r2SCAN predicts that a Zn atom (bonded to 3 O and 1 H; to 4 O without the defect; 1.76 Å from the defect) at an O vacancy holding two H (charge 0; as two H on metals; the missing O was bonded to 1 In and 2 Ga; nearest metals Ga at 1.6 Å, In at 2.2 Å, Ga at 2.5 Å, Zn at 2.9 Å and Ga at 3.6 Å) in InGaZnO₄ in a low-density amorphous state at 5.53 g/cm³ (remark: not checked against measurements; a learned potential made the glass; with the core hole its sign may differ) has an initial-state chemical shift of the Zn 1s binding energy from its mean in the defect-free film of 0.73 eV and an initial-state zinc 1s core-electron binding energy minus that of the same atom without the defect of 0.44 eV.